| Formula | System | Functional | Remark | Energy of segregation to the TaN free surface created by fracture, from a substitutional site in bulk TiSi2 (negative if exothermic) [eV] |
|---|---|---|---|---|
| substitutional Co on a Ti site at the C54 TiSi2(001)/Ta-terminated WC-type TaN(0001) coincidence interface | one solute atom per 1.38 nm², matched at 7:19 surface cells, rotated by 4.2°, TaN strained by -1.2% and -1.8%, with a the shortest axis and c the longest | r2SCAN | not checked against measurements; an idealized interface, with no sites tried inside the TaN; may depend strongly on the coverage; the host has moments that may be an artifact; the fracture surfaces are metastable; the conductor would break within itself first | -0.74 |